DFT (r2SCAN) run on BiIn3Ba (I4mm, no. 107), (100) surface plane, film thickness 4.9 Å (remark: doubtful: the cells may differ in a second way, such as a distortion that only some of them made, so their differences needn't come from the stated change) finished: near-Fermi-level density of states (DOS, window half-width ≈ 0.2 eV) = 0.334 states/eV per atom
DFT (r2SCAN) run on Ni3AuSb8 (R-3), (0001) surface, 7.3 Å film finished: electron work function = 4.64 eV
hybrid DFT (HSE06) run on ZnPd2Mg (Immm, no. 71) finished: average volume per atom = 14.9 A^3/atom
r2SCAN+rVV10 run on Y3AuZn2 (P-3m1), Ni substituting for Au, 1 in 6 finished: ΔE_sub = 1.25 eV
DFT (r2SCAN) run on In8P5As2Sb (Amm2, no. 38), selenium replacing arsenic (Se_As) (site 2 of 2), 25% Se-doped finished: calculated widest gap in the density of states around EF = 0.303 eV, calculated E_gap (HOMO-LUMO) = 0.000 eV
MS1 run on Ti2HfSb (Cmcm, no. 63), (001) surface plane, film thickness 7.8 Å finished: near-Fermi-level density of states (DOS, window half-width ≈ 0.2 eV) = 1.225 states/eV per atom
DFT (r2SCAN) run on Ru4NbY3 (P4/mmm, no. 123) finished: cell length a = 3.301 angstrom, cell parameter along the c axis = 13.59 angstrom
DFT (r2SCAN) run on Zn5Au6Mg (Immm, no. 71), (001) surface plane, film thickness 19.7 Å finished: average distance from each atom to its closest neighbor = 2.711 angstrom, distance between the top and bottom atomic planes of the slab = 17.81 angstrom, shortest interatomic distance d_min = 2.680 angstrom
DFT (r2SCAN) run on PdV2 (P4/nmm, no. 129) finished: average volume per atom = 13.8 A^3/atom
hybrid DFT (HSE06) run on TiZr2HfN4 (P-6m2, no. 187) (remark: doubtful: it includes the strain energy of another functional's geometry) finished: formation energy from the elements = -1.73 eV atom⁻¹
DFT (r2SCAN) run on wurtzite-derived Zn2PN3, germanium replacing phosphorus (Ge_P), 1/6 substitution (remark: doubtful: the moment doesn't fit the electron count, so bands are partly filled on this k-mesh) finished: total spin moment ms of the cell = 0.528 μB, largest on-site spin moment = 0.062 μB
N12 run on NiHfGe2 (P4/nmm, no. 129), neutral germanium interstitial (Ge_i), supercell size: 32 atoms finished: near-Fermi-level density of states (DOS, window half-width ≈ 0.4 eV) = 0.562 states/eV per atom
WC run on WSTe (Pm, no. 6), two-dimensional structure, layer count 2 (remark: doubtful) finished: hole eff. mass (directional harmonic avg.) = 1.344 m_e
SevenNet-0 (machine-learned potential) run on Sc2YS3 (P-3m1, no. 164) finished: average volume per atom = 19.1 A^3/atom
DFT (r2SCAN) run on NiCs2Po2 (Immm, no. 71), (010) surface plane, film thickness 8.4 Å finished: average distance from each atom to its closest neighbor = 3.048 angstrom, distance between the top and bottom atomic planes of the slab = 7.210 angstrom, shortest interatomic distance d_min = 2.646 angstrom
DFT (r2SCAN) run on CoTeI (Pmmn, no. 59), two-dimensional structure, layer count 3 finished: electron work function = 5.24 eV